## indium phosphide, B in an interstitial position
DD-RSH-CAM results
remark: a lower state may be missing; this method missed its lab check
highest stable charge q: 3 e
minimum stable charge state: 0.00 e